DFT-r2SCAN run on a-InGaZnO (In:Ga:Zn = 1:1:2), O atom (bonded to 1 Ga and 2 Zn; 3.27 Å from the defect) at interstitial H (charge +1; as a hydroxyl; nearest metals Ga at 2.4 Å, Ga at 2.6 Å, In at 2.8 Å, Zn at 3.1 Å and In at 3.3 Å) (remark: not checked against measurements; a learned potential made the glass; without the cell's charged background, about 0.2 eV higher per unit of positive charge; with the core hole its sign may differ) finished: O 1s binding energy shift without final-state effects, relative to the O average in the defect-free film = -0.20 eV, O 1s binding energy shift in the initial-state approximation, relative to the same atom without the defect = 0.08 eV
a mean-field microkinetic model on optB88-vdW//rev-vdW-DF2 (worse than guessing on published processes) run on thermal ALD of TiSi2 on Si-terminated C54 TiSi2(111) using TiBr4 followed by SiH2I2, doses: 10 Pa for 2 s then 100 Pa for 10 s, with 5 s purges (remark: this model missed its lab check; saturation is unsure, as dense layers rebuild the surface; etching; that may be false, as this functional puts deposition too far uphill) finished: net Si atom uptake per ALD cycle at 400 °C = -0.41 atoms/nm², net Ti atom uptake per ALD cycle at 400 °C = -0.20 atoms/nm²